DFT results

According to r2SCAN molecular dynamics, the recoil ejection of O from the surface of α-cristobalite SiO2(101) with 4.9 F per nm² (kick 25° from the outward normal at a random open azimuth to the O atom, which has 2 O-Si bonds to the surface and lies 1.42 Å below the highest atom, 1.63 nm² cell at 0 K, one trajectory after a recoil of 14.03 eV) has a restoring force on the oxygen atom at t = 57.24 fs of 0.21 eV/Å.
According to r2SCAN molecular dynamics, the recoil ejection of O from the surface of initially adsorbate-free W(110) slab with O added at an areal density of 3.5 nm⁻² (outermost surface O, 3-fold coordinated to W, one run after a 7.79 eV kick straight out along the normal, lateral cell area 0.85 nm², 0 K) has a restoring force on the oxygen atom at t = 5.76 fs of 5.06 eV/Å, a restoring force on the oxygen atom at t = 12.8 fs of 5.04 eV/Å, a restoring force on the oxygen atom at t = 22.95 fs of 2.00 eV/Å, a restoring force on the oxygen atom at t = 34.67 fs of 1.02 eV/Å, a restoring force on the oxygen atom at t = 52.25 fs of 0.42 eV/Å and a restoring force on the oxygen atom at t = 73.25 fs of 0.23 eV/Å.
At the r2SCAN molecular dynamics level, the recoil ejection of O from the surface of TiN (100) (bare starting surface, added oxygen coverage 5.6 nm⁻²) (outermost surface O, 2-fold coordinated to Ti, one run after a 9.942 eV kick straight out along the normal, lateral cell area 0.71 nm², 0 K) shows a restoring force on the oxygen atom at t = 5.08 fs of 6.00 eV/Å, a restoring force on the oxygen atom at t = 11.17 fs of 5.95 eV/Å, a restoring force on the oxygen atom at t = 17.88 fs of 2.38 eV/Å, a restoring force on the oxygen atom at t = 27.99 fs of 1.55 eV/Å, a restoring force on the oxygen atom at t = 40.73 fs of 0.90 eV/Å and a restoring force on the oxygen atom at t = 53.53 fs of 0.40 eV/Å.
According to r2SCAN molecular dynamics, the recoil ejection of O from the surface of bare anatase TiO2(101) (kick along the outward normal to the O atom, which has 3 O-Ti bonds to the surface and lies 0.64 Å below the highest atom, 1.16 nm² cell at 0 K, one trajectory after a recoil of 10.32 eV) has a restoring force on the oxygen atom at t = 59.15 fs of 0.42 eV/Å.
At the r2SCAN molecular dynamics level, the recoil ejection of O from the surface of fluorinated monoclinic HfO2(001), with 7.6 bridging F per nm² (individual trajectory of oxygen recoiling perpendicularly outward from 1.71 Å below the slab's highest atom, initial kinetic energy 12.16 eV, 3 O–Hf bonds to the surface, 0 K, 1.06 nm² cell) shows a restoring force on the oxygen atom at t = 45.47 fs of 1.37 eV/Å, a restoring force on the oxygen atom at t = 58.73 fs of 0.71 eV/Å and a restoring force on the oxygen atom at t = 74.39 fs of 0.41 eV/Å.